Computed values

At the r2SCAN+rVV10 level, C12H12CdCl2N2 [C2/c] shows an incompressibility of 15 GPa.
According to DFT (r2SCAN), SrCu2Al [P6_3/mmc] has an incompressibility of 59 GPa.
According to r2SCAN+rVV10, Y6AlTe5 [C2/m] has an incompressibility of 62 GPa.
At the DFT (r2SCAN) level, LT-zirconium molybdate shows an incompressibility of 58 GPa. As measured, ZrMo2O8 (ε) has a bulk modulus of 74 GPa.
At the r2SCAN+U level, HoCrO4 [I41/a] shows an incompressibility of 165 GPa.
According to DFT (r2SCAN), Mn4FeCo3 [Immm] has an incompressibility of 150 GPa.
At the DFT (r2SCAN) level, Ag2CuAlSe4 [I-4] shows an incompressibility of 62 GPa.
At the DFT (r2SCAN) level, BiInMoO6 [P-31c] shows an incompressibility of 133 GPa.
At the r2SCAN+rVV10 level, NiSnBi [R-3m] shows an incompressibility of 57 GPa.
According to DFT (r2SCAN), Ni2PdB [Cmcm] has an incompressibility of 227 GPa.
At the DFT (r2SCAN) level, Y7In3N2 [Cmmm] shows an incompressibility of 77 GPa.
At the DFT (r2SCAN) level, Zr5AlSn3 [P6_3/mcm] shows an incompressibility of 113 GPa.
According to r2SCAN+U, InMoO4 [P-3m1] has an incompressibility of 39 GPa.
According to DFT (r2SCAN), UFe4Al8 [I4/mmm] has an incompressibility of 117 GPa.
At the DFT (r2SCAN) level, Ca2AgAl6 [C2/m] shows an incompressibility of 65 GPa.
At the r2SCAN+rVV10 level, ZrTeSe4 [P2/m] shows an incompressibility of 32 GPa.
According to DFT (r2SCAN), CdPdPt2O6 [Cmmm] has an incompressibility of 213 GPa.
At the DFT (r2SCAN) level, Ti5ON4 [Immm] shows an incompressibility of 280 GPa.
At the DFT (r2SCAN) level, Mg4RhPd [P4/mmm] shows an incompressibility of 69 GPa.
At the DFT (r2SCAN) level, TlZn(SO4)Cl [P2_1/c] shows an incompressibility of 20 GPa.
At the DFT (r2SCAN) level, Ba2Ta2O7 [Cmcm] shows an incompressibility of 109 GPa.
According to r2SCAN+rVV10, tin arsenide (SnAs) [I4mm] has an incompressibility of 61 GPa.
At the DFT (r2SCAN) level, Ba2GaHP4O14 [P-1] shows an incompressibility of 66 GPa.
At the r2SCAN+U level, HoCu3Mn4O12 [Im-3] shows an incompressibility of 222 GPa.
According to DFT (r2SCAN), C15 TaCo2 [Fd-3m] has an incompressibility of 229 GPa.
At the DFT (r2SCAN) level, Sc2Rh5SiB2 [P4/mbm] shows an incompressibility of 226 GPa.
According to DFT (r2SCAN), LaSiP [Cmcm] has an incompressibility of 73 GPa.
At the DFT (r2SCAN) level, Pd3Sn2Sb [Cmcm] shows an incompressibility of 118 GPa.
According to DFT (r2SCAN), TlAgSnF6 [P312] has an incompressibility of 24 GPa.
At the DFT (r2SCAN) level, Sc4Ru2RhGa [R-3m] shows an incompressibility of 135 GPa.
According to DFT (r2SCAN), C15 TaV2 has an incompressibility of 208 GPa. When it is measured, the bulk modulus is 194 GPa (C15, 298 K).
At the DFT (r2SCAN) level, Y2ZnO4 [C2/m] shows an incompressibility of 130 GPa.